crystal, symmetry, theory, result
double perovskite Ba2LuNbO6, -, r²SCAN, "highest zone-centre line's slope with pressure 7.12 cm⁻¹ per GPa; highest zone-centre line's Grüneisen parameter 1.36; highest Raman-active line's slope with pressure 7.12 cm⁻¹ per GPa; least Grüneisen parameter of a zone-centre line above 50 cm⁻¹ -0.60; bulk modulus under hydrostatic pressure 154 GPa; highest vibration at Γ, without the longitudinal shift 805 cm⁻¹"
YNiC, P42/mmc, r²SCAN, calculated band gap 0.00 eV
LuIrSn, P-62m, r2SCAN+rVV10, formation energy -0.91 eV per atom
GaGeSiAs, R3m, r²SCAN, "electronic permittivity 12.60; lowest optical vibration at Γ 57 cm⁻¹; highest vibration at Γ, with the longitudinal shift 408 cm⁻¹; polar coupling factor 1/ε∞ − 1/ε0 0.0055"